| Crystal | Symmetry | System | Theory | Remark | Result |
|---|---|---|---|---|---|
| elementary step Al(CH3)Cl2* → AlCl2* + CH3* on RuAl(110) with mixed Al/Ru termination | - | - | r²SCAN+rVV10//rev-vdW-DF2 | this method puts whole depositions too far uphill; the slab's lower magnetic state isn't used | reaction energy (each species adsorbed separately) 0.01 eV |
| 4H-SiC | P6_3mc | P incorporated on the Si sublattice neighboring a C antisite on the Si site, kk configuration on Si sites, total magnetic moment 1 μ_B for q = 0 and 0 μ_B for q = -1 | HISS + one-dimensional multiphonon theory with HSE06 coupling | one charge is never the lowest (negative U); from an extrapolated curve; other routes probably dominate; such values missed their lab check badly, and real capture can be far faster | direct multiphonon capture cross-section at 300 K (hole capture at charge -1) 5e-23 cm² |
| AlN | - | Y incorporated on the Al sublattice neighboring Ge incorporated on the Al sublattice, charge +1, atom: Ge with 4 N at 1.84 to 1.89 Å, part of the defect | r2SCAN | - | Bader charge of Ge (ground state) 2.03 e |
| amorphous In-Ga oxide (In:Ga = 1:5) | - | O atom (bonded to 3 Ga; 3.73 Å from the defect) at an O vacancy (charge +2; the missing O was bonded to 4 Ga; nearest metals Ga at 2.2 Å, Ga at 2.3 Å, Ga at 3.1 Å, Ga at 3.1 Å and Ga at 3.1 Å) | HSE06 on r²SCAN geometries | such values missed their lab check; a learned potential made the glass; includes a lasting rearrangement of the glass | quadrupole coupling C_Q of ¹⁷O 5.01 MHz |
| Ru(CH2CHCHCH2)(CO)2 + CH4 → RuH(CH2CHCHCH2)(CH3)(CO)2 (gas phase, oxidative addition) | - | - | PBE0-D3(BJ)//ωB97X-D3(BJ) | the same calculation in ωB97M-V missed its lab check on transition metals' reaction enthalpies; a species has a lower, rearranged form; the path may end in a higher isomer of the product | reaction enthalpy at 298 K 37.2 kJ/mol |
| reaction MoH2Cp2* → MoH2(cyclo[CCHCHCHCH])(Cp)* + H* on Mo(321) precovered with 10.8 H per nm² | - | 1.67 nm² of surface per periodic cell | rev-vdW-DF2 | this method missed its lab check on clean surfaces' barriers; an adsorbate's ring lies on the surface, and has nearly left its metal | activation barrier from the adsorbed reactant 0.36 eV |
| activated complex in the gas-phase protolytic reaction between NbF5 and CH3CH2OH that yields Nb(CH3CH2O)F4 and HF | - | on the S = 0 spin surface | ωB97X-D3(BJ) | - | H-F distance (forming bond) 1.08 Å; H-F Mayer bond order (forming bond) 0.59 |
| bare monoclinic HfO2(-111) | - | C atom (in C5H7O2; bonded to O and 2 C; one of 2 alike) of reacted acetylacetone (enol) (split into C5H7O2 (on Hf) and H (on O)), coverage 0.76 per nm² | r²SCAN ΔSCF on r²SCAN+rVV10 geometries | not checked against measurements; other products may be lower | initial-state part of the C 1s shift (relative to C bonded to O and 2 C in gaseous Hacac, C-O 1.25 Å, C-C 1.43 to 1.50 Å) 0.84 eV |
| Mn diffusion along the (10-11)[1-210] symmetric tilt grain boundary in hcp Ru | - | - | RPBE | the same calculation in r2SCAN missed its lab check | energy of the substitutional Mn above the most stable state of Mn there 0.00 eV; energy of the pair of substitutional Mn and a vacancy on Ru sites above the most stable state of Mn there 1.85 eV; energy of the Mn interstitial or interstitialcy above the most stable state of Mn there 3.62 eV |
| monoclinic ZrO2 | P2_1/c | Ru incorporated on the Zr sublattice, charge +1, spin 3/2, about C1 symmetry, nucleus: Zr with 7 O at 2.05 to 2.33 Å, 3.37 Å from the atom with the most spin | r²SCAN on HSE06 geometries | hardly checked against measurements for such a metal; the isotropic part is numerically unsure by about 3 MHz; the isotropic part lacks core polarization; in a test radical the isotropic part was over 25% off the all-electron value | isotropic ⁹¹Zr hyperfine coupling a -4.37 MHz |
| clean NiAl(110) | - | ordered monolayer of the carboxylic acid C13H23F3O2 (R-COOH → RCOO* + ½ H2, R = 12,12,12-trifluorododecyl), surface density 4.33 molecules per nm², 1 in each cell | rev-vdW-DF2 | - | number of gauche bonds in the tails 0 per cell; mean number of bonds to the surface 2 per molecule; mean bond length from the molecule's O to the surface's Al 1.90 Å |
| SiH2I2* → SiH2I* + I* on Co/Si-terminated CoSi(100) with 3.2 Me-amd per nm² | - | 1.56 nm² cell, Me-amd: N,N'-dimethylacetamidinate | r²SCAN+rVV10//rev-vdW-DF2 | the same calculation in rev-vdW-DF2 missed its lab check on clean surfaces' barriers; the layer has a lower arrangement that the search missed; the saddle has no imaginary mode on a rigid slab; any barrier to entering the layer is left out; the saddle is mainly another motion than the bond's breaking; the slab's lower magnetic state isn't used | energy of the transition state relative to the gas-phase reactant -0.26 eV |